Calculated properties

compound; space group; case; functional; remark; result
C2 Si1 Ti1; P3m1, no. 156; P at the C position (P_C) (next to 1 Si and 3 Ti), under -1.5% of biaxial strain in the (0001) plane (on the ordered crystal's own axes), 1 in 16; revTPSS; doubtful: the moment doesn't fit the electron count, so bands are partly filled on this k-mesh; "net spin moment of the cell 0.703 μB; largest spin moment on one atom 0.084 μB"
ordered AlAs0.75P0.25; P-43m, no. 215; -; PET-OMat-S (machine-learned potential); -; "shear modulus (Hill average) 41.04 GPa; Young's modulus (Hill average) 103.2 GPa; highest zone-centre vibration of the computed cell 385.3 cm⁻¹; energy of mixing from AlP and AlAs in the F-43m structure 5.017 meV/atom; Poisson's ratio (Hill average) 0.257; Vickers hardness (empirical estimate) 6.198 GPa"
orthorhombic CsAgCl2; -; (001) surface, 8.7 Å film; PBE; -; calculated smallest direct gap 2.712 eV
B27 TiSi; -; (100) surface, 9.7 Å film; PBEsol; -; surface energy 2.61 J/m2
L12 LaTl3; Pm-3m, no. 221; -; optB88-vdW; -; density of states within about 0.4 eV of the Fermi level 0.438 states/eV per atom
Cd1 Hg5 Te6; P1, no. 1; Bi at the Hg position (Bi_Hg) (site 2 of 5), 1 in 10; PBEsol; -; "lattice constant a 4.447 Å; lattice constant b 7.656 Å; lattice constant c 11.38 Å; mean distance from the doped site to its 4 nearest neighbours 3.102 Å; change in volume per atom -1.312 %"
Al4 Ti1 W1; Amm2, no. 38; neutral antisite W on the Ti sublattice (W_Ti), 36-atom cell; PBE; -; density of states within about 0.4 eV of the Fermi level 0.599 states/eV per atom
Fe1 Mn1 Pd1 Si1; F-43m, no. 216; Pt at the Pd position (Pt_Pd), 12.5% Pt; PBEsol; -; "lattice constant a 5.813 Å; mean distance from the doped site to its 8 nearest neighbours 2.525 Å; change in volume per atom 0.167 %"
Si4Ge3C; P-43m; -; LDA; -; "density of states within about 0.4 eV of the Fermi level 0.106 states/eV per atom; energy of mixing from SiGe and SiC in the F-43m structure 264.0 meV/atom"
Co2NiSi6; I4/mmm; (100) surface, 3.8 Å film; PBE; -; surface energy 1.50 J/m2
Co1 S1 Sb1; P213, no. 198; (001) surface, 5.8 Å film; PBE; -; surface energy 0.70 J/m2
Fe3NiB2; Fmm2; (110) surface, 7.0 Å film; LDA; -; net moment 0.92 μB/atom
B4 Mo1; Immm, no. 71; -; PET-OMAD-S (machine-learned potential); -; lowest optical phonon at the zone centre (negative if imaginary) 388.5 cm⁻¹
Cd2 Se1 Te2 Zn1; P3m1, no. 156; -; r²SCAN; doubtful: it includes the strain energy of another functional's geometry; energy of formation -0.61 eV/atom
SiGe; P3m1; neutral Ge interstitial, 32-atom cell, Ge-rich; PBE; doubtful: it includes the strain energy of another functional's geometry; defect formation energy 3.89 eV
ordered PtGe0.5Si0.5; Pmc21, no. 26; -; PET-OMAD-S (machine-learned potential); -; energy of formation -0.61 eV/atom
Ge1 Li1 Na1 O6 Te1; R3, no. 146; vanadium at the Ge position, 1 in 4; PBEsol; -; "calculated widest gap near the Fermi level 2.274 eV; calculated gap between filled and empty levels 0.501 eV"
alpha-NaS; P-62m, no. 189; -; optB88-vdW; -; calculated smallest direct gap 1.704 eV
Cl2 I1 Li3; I4/mmm, no. 139; -; HSEsol; -; calculated band gap 5.55 eV
Pt3 S8 Sn1; P-3m1, no. 164; -; PBE+D3(BJ); doubtful: the gap is so narrow that the bands may be inverted; mean electron mass 0.55 m_e
As1 P1 S3; P21/c, no. 14; 2D sheet, 1 layer; r2SCAN+D4; doubtful: it includes the strain energy of another functional's geometry; energy of formation -0.17 eV/atom
Sn4Ge3; C2/m; -; PBEsol; -; energy of formation 0.14 eV/atom
Mo1 N15 Ti11 Zr3; Cm, no. 8; -; PBEsol; -; density of states within about 0.4 eV of the Fermi level 0.400 states/eV per atom
H1 I1 Li2 O1; Pnma, no. 62; (001) surface, 6.5 Å film; PBEsol; -; electron affinity 2.01 eV
GaAl2N3; P3m1; neutral Al vacancy (site 4 of 4), 48-atom cell; PBE; -; "net spin moment of the cell 2.915 μB; largest spin moment on one atom 0.442 μB"
SnGe2Si3N8; C2; -; PBEsol; -; "lattice constant a 9.480 Å; lattice constant b 6.801 Å; lattice constant c 6.641 Å"
Fe2 Ni1; P-3m1, no. 164; (0001) surface, 12.1 Å film; PBEsol; -; net moment 2.03 μB/atom
Cd1 Pb1 Te2; R-3m, no. 166; (11-20) surface, 6.6 Å film; PBEsol; -; ionization energy 4.61 eV
NbSSe; R3m; sheet, 4 layers; PBE+D3(BJ); -; "mean distance to the nearest neighbour 2.507 Å; height between the outermost atoms 21.43 Å; mean spacing of the layers 6.059 Å"
HfZr3O8; I-42m; neutral Zr vacancy (site 1 of 2), 24-atom cell; PBE; doubtful; "net spin moment of the cell 4 μB; largest spin moment on one atom 0.630 μB"
Ba2 O9 Sr1 Ti3; P4mm, no. 99; neutral Ti vacancy (V_Ti) (site 1 of 3), 30-atom cell; PBE; doubtful: the moment doesn't fit the electron count, so bands are partly filled on this k-mesh; "calculated widest gap near the Fermi level 1.656 eV; calculated gap between filled and empty levels 0.000 eV"
NbSi5C3Ge3; P3m1; -; GFN1-xTB (tight binding); -; density of states within about 0.4 eV of the Fermi level 0.518 states/eV per atom